1L-Bi2Se3 on polar 1L α-In2Se3, 1×1 Bi2Se3 on the octahedral side of a 1×1 polar layer, the latter strained to match with its dipole pointing away from the interface by HSE06-D3(BJ) on r2SCAN+rVV10 geometries (remark: not checked against measurements) => voltage of the top-side vacuum with respect to the bottom-side vacuum -1.267 V
monolayer PtSe2 on a polar monolayer of CuBiP2S6, √3×√3 on 1×1 cells, rotated by 30°, the polar layer strained to fit, the polar layer's dipole towards PtSe2, which lies on its side with the Cu by HSE06-D3(BJ) on r2SCAN+rVV10 geometries (remark: not checked against measurements) => voltage of the top-side vacuum with respect to the bottom-side vacuum 0.312 V